DFT results

monoclinic ZrO2 (P21/c), Nb on Zr's site next to interstitial O, charge 0, spin 1/2, about C1 symmetry, nucleus: Zr with 8 O at 2.07 to 2.36 Å, 2.12 Å from the atom with the most spin / PBEsol on HSE06 geometries (remark: this charge is never the stable one) / quadrupole interaction constant eQV_zz/h for zirconium-91: 26.0 MHz / atomic spin population (Voronoi partitioning): -0.013 electrons